Calculated properties

VFe [P21/m] by DFT (PBEsol) (remark: not the ground state; doubtful: the cells may differ in a second way, such as a distortion that only some of them made, so their differences needn't come from the stated change; without LO-TO splitting) -> ω_max(Γ) 323 1/cm
Cu2InGaW4O16 [C2, monoclinic] by DFT (PBEsol) -> bulk modulus 148 GPa
Al4N3As [Cm, monoclinic] by HSE06 hybrid DFT (remark: doubtful) -> calculated smallest direct gap 0.385 eV
RuNiIr [I4mm, tetragonal] by DFT (PBEsol) -> bulk modulus 305 GPa